Computed values

amorphous Si3N4 with 4.3×10¹⁴ cm⁻² NH2 and 4.3×10¹⁴ cm⁻² NH, MoO2Cl2 adsorbed on a full inhibitor layer of methanesulfonic acid (bound by MeSO3H + NH2* → CH3SO3* + NH3; 3.4 per nm²), less one molecule per cell,, 1.16 nm² cell, gas at 10 Pa by transition-state theory on HSE06-D3(BJ)//r2SCAN+rVV10 (remark: not checked against measurements; one patch of a glass that a learned potential made; the slab has a lower form; with estimated vibrations) -> log10 θeq of the intact molecule at 400 °C, neglecting reactions -4.7
diamond cubic Si (Fd-3m), Zn on Si's site next to interstitial Fe, net spin 4 μB at charge 0 and 3 μB at charge -1 by r²SCAN (remark: such values missed their lab check) -> spectral width of the emission at T = 0 K (e⁻ capture, initial q = 0) 0.09 eV, PL band width W(0 K) for hole capture by the -1 state 0.08 eV
SiPh(OMe)3 adsorbed on amorphous HfO2 with 6.7 OH per nm², coverage 0.42 per nm², intact by RPBE-D3//r2SCAN+rVV10 (remark: not checked against measurements; one small patch, and a learned potential made the glass) -> E_ads (negative for stable adsorption) -1.33 eV
hydroxylated α-cristobalite SiO2(101) (single silanols, 4.9 OH/nm²), Ge atom (in GeH2; bonded to 2 H, and to O and Si of the surface) of reacted GeH2 (turned into GeH3O (with OH from the slab, on Si)), coverage 0.61 per nm² by r2SCAN ΔSCF on r2SCAN+rVV10 geometries (remark: its lab check passed, but had no case like this; a 3p hole stands in for the 3d one; other products may be lower) -> EB(Ge 3d5/2) (adsorbate-free surface E_vac = 0, calibrated to one experimental line) 36.38 eV